Computed values

GaAl2N2Sb [I-4m2]
functional: r2SCAN
bulk resistivity × MFP, c direction: 24.76 10⁻¹⁶ Ω m²

In3GaP3As [Cm]
functional: PBEsol
cell volume per atom: 24.6 Å^3/atom

MnCoPtNi [Pmmm], -0.75% biaxial strain in the (001) plane
functional: PBEsol
softest optical mode frequency at q = 0 (negative if unstable): 153.8 cm-1

SrAgSCl [P4/nmm], +2.4% uniaxial strain along [001]
functional: PBE0
calculated band-gap energy: 2.87 eV

Ga2PAs [P3m1], +0.5% biaxial strain in the (0001) plane
functional: r2SCAN
lattice strain Δd/d0 of the (0001) planes: -0.169 %

RhPb2 [I4/mcm], on the lattice of RhSn2
functional: r2SCAN
calculated band-gap energy: 0.00 eV
experimental value: unstrained RhPb2 (C16, I4/mcm): band gap 0 eV (a metal, no gap)

CsAcF4 [P4/mmm]
functional: PBEsol
cell volume per atom: 20.5 Å^3/atom

In4GaSb5 [Imm2]
functional: PET-OMAD-S (machine-learned potential)
softest optical mode frequency at q = 0 (negative if unstable): 33.69 cm-1

CdZnSSe [R3m], -1.5% uniaxial strain along [0001]
functional: PBEsol on HSE06 bands+SOC
mean mobility of electrons over crystal directions at room temperature: 475.4 cm²/Vs
longitudinal electron mobility (parallel to stress, 300 K): 491.9 cm²/Vs
mean electron mobility transverse to the applied stress at room temperature: 467.1 cm²/Vs
μh (300 K, directional average): 62.72 cm²/Vs
μh along the stress axis at room temperature: 19.38 cm²/Vs
μp (⊥ stress, avg., 300 K): 84.40 cm²/Vs

Au3SF2 [Immm], +2.4% uniaxial strain along [100]
functional: rVV10
remark: without LO-TO splitting
highest optical phonon frequency at Γ: 302 cm-1

SrCuGa3 [I4mm]
functional: HSE06
softest optical mode frequency at q = 0 (negative if unstable): 87.74 cm-1

Rb2AgRhF6 [Fm-3m]
functional: BLYP
cell volume per atom: 17.9 Å^3/atom